Computed values

Compound, Case, Theory, Remark, Polarization reversal barrier [meV per formula unit], "Energy of the switched state relative to the initial state, with the dopant sites unchanged [meV per formula unit]", Spontaneous polarization P_s (half the switched charge along c) [μC/cm2]
Y-doped polar orthorhombic Hf0.5Zr0.5O2 (Pca2₁) with Y on 6.25% of cation sites and charge-compensating vacancies on 1.56% of O sites, "(001) thin film, in-plane biaxial strain -2%, one Hf15Zr15Y2O63 quasirandom supercell, homogeneous ferroelectric switching with the path passing through the tetragonal polymorph", LDA, not checked against measurements, 35.5, 16.6, 55.3
charge-compensated Y/Sc co-doped polar orthorhombic ZrO2 (Pca2_1) with Y on 6.25% and Sc on 6.25% of cation sites and vacancies on 3.12% of O sites, "stress-free, single Zr28Y2Sc2O62 special quasirandom structure, collective polarization reversal through the Pbcm intermediate with oxygen crossing the cation planes", r2SCAN+rVV10, not checked against measurements; a more distorted form of the stress-free polar phase is lower, 141.9, -2.1, 70.4